{"formula": "SiOCH, modeled as methylated amorphous SiO2 with 2.8 Si-CH3 and 1.4 OH per nm²", "case": "reaction O-H* + TiCl4 → O-TiCl3* + HCl, 1.45 nm² cell, gas at 10 Pa", "xc": "transition-state theory on ωB97M-V//r2SCAN+rVV10", "remark": "r2SCAN+rVV10 missed its lab check on sticking probabilities; one patch of a glass that a learned potential made; the slab may have a lower form", "Arrhenius parameter E_a for the rate constant from the adsorbed state at 250 °C [eV]": 0.58, "log10 of the rate constant from the adsorbed state in s⁻¹ at 250 °C": 7.0, "log10 of the backward rate constant (s⁻¹) at 250 °C": 5.1, "decadic logarithm of the reaction probability per incident molecule at 250 °C": -4.9}
{"formula": "otherwise clean GaAs(111)B-2×2", "case": "reaction H* → H(g) (desorption of a radical) at a surface As adatom, a neighbouring As bears nothing, 1.66 nm² cell", "xc": "r2SCAN+rVV10", "remark": "the surface rearranged as it relaxed", "length of the As-H bond before it breaks [Å]": 1.53}
{"formula": "silicon-containing Σ = 3 (111)[1-10] symmetrical tilt (coherent twin) boundary in face-centred cubic Rh", "case": "substituting for Rh, 1.33 solute atoms per nm²", "xc": "PBEsol + Landauer transport", "remark": "the same calculation in r2SCAN missed its lab check on pure metals' clean boundaries; may not be converged", "excess specific resistance relative to the clean boundary [fΩ m²]": 0.0862, "resistance-area product [fΩ m²]": 0.164, "R̄ [%]": 26.5, "area-normalised Landauer conductance, G/A [×10¹⁵ S/m²]": 1.617}
{"formula": "layered h-AlN (constrained flat) with 16.7% In on the cation sublattice and the dopants restricted to every other c-plane", "case": "stress-free, Al40In8N48 cell", "xc": "LDA", "remark": "not checked against measurements", "ΔE vs. wurtzite (B4) [meV per formula unit]": 303.5}
{"formula": "dissociation step *CCHCCHO → *CCHO + *CHC on the (321) facet of Mo", "xc": "harmonic transition-state theory on rev-vdW-DF2", "remark": "this method missed its lab check on barriers", "lg(k_fwd/s⁻¹) at 200 °C": 8.4, "lg(k_fwd/s⁻¹) at 300 °C": 9.3, "lg(k_fwd/s⁻¹) at 400 °C": 9.9, "lg(k_rev/s⁻¹) at 300 °C, site-normalised, unit coverages": 2.3}
{"formula": "germanium (space group Fd-3m) substitutionally doped with phosphorus to 2.0×10²⁰ atoms/cm³ (0.463 atomic percent)", "case": "periodic array of neutral dopants, at the undoped r2SCAN lattice, no spin-orbit coupling, conduction band edge taken at L", "xc": "r2SCAN", "remark": "the same calculation in HSE06 missed its lab check; the band edge that is followed isn't the host's outermost in this method", "computed doping-induced band gap change between the host-like band edges [eV]": -0.015}
{"formula": "amorphous Ga2O3 with one O atom replaced by F", "case": "at an O site originally bonded to Ga at 1.83 Å, Ga at 1.93 Å, Ga at 1.95 Å", "xc": "r2SCAN", "remark": "a learned potential made the glass; not checked against measurements; one site in one model", "energy of reaction of ½F2 with the oxygen vacancy of charge 0 to give a filled site of charge +1 (Fermi level at the bottom of the conduction band, negative if energetically favourable) [eV]": -4.57, "energy of reaction of ½F2 with the oxygen vacancy of charge +2 to give a filled site of charge +1 (Fermi level at the bottom of the conduction band, negative if energetically favourable) [eV]": -5.11}
{"formula": "RuCl2(CO)3* + SiI3* → RuCl(CO)3* + SiClI3* on Ru/Si-terminated RuSi(110) (CsCl-type)", "xc": "harmonic transition-state theory on optB88-vdW//rev-vdW-DF2", "remark": "the same calculation in rev-vdW-DF2 missed its lab check on barriers; further bonds break past the saddle", "base-10 logarithm of the per-site forward rate constant in s⁻¹ at 200 °C and unit coverages": 2.4, "base-10 logarithm of the per-site forward rate constant in s⁻¹ at 300 °C and unit coverages": 4.4, "base-10 logarithm of the per-site forward rate constant in s⁻¹ at 400 °C and unit coverages": 5.7, "lg(k_rev/s⁻¹) at 300 °C, site-normalised, unit coverages": 13.1}